Simulation summary

| crystal | symmetry | case | functional | remark | substitution energy E_sub [eV] |
|---|---|---|---|---|---|
| trigonal ZrMoSe₃Te | P3m1 | Se-site P (PSe) (site 3 of 3), 1 in every 12 substituted | r²SCAN+rVV10 | - | 1.48 |
| tetragonal Sr₂Au₄Al₃Ge | P-4m2 | Ge-site Si (SiGe), 1 in every 4 substituted | r2SCAN | - | 0.04 |
| La4GaSn3 | Pmm2 | Pb substituting for Sn (site 2 of 3), 1 in 12 | PBEsol | - | 0.46 |
| rock-salt ScSe | Fm-3m | Sc-site Ta (TaSc), 1 in every 16 substituted | LDA | doubtful: it includes the strain energy of another functional's geometry | 3.55 |
| tetragonal Ca₃AsClBr₂ | P4/mmm | As-site Sb (SbAs), 1 in every 4 substituted | LDA | - | 0.79 |
| NbRu2RhAl2 | P4mm | Ni substituting for Ru (8-fold site), 1 in 8 | PET-OMat-S (machine-learned potential) | - | 0.18 |
| tetragonal ordered Hf₀.₆Zr₀.₄N | I4/mmm | N-site O (ON) (next to 1 Hf and 5 Zr), 1 in every 25 substituted | r2SCAN | - | -1.33 |
| Ga5Al3As7Sb | Pm | In substituting for Al (site 1 of 3), 1 in 6 | HSE06 | - | 0.63 |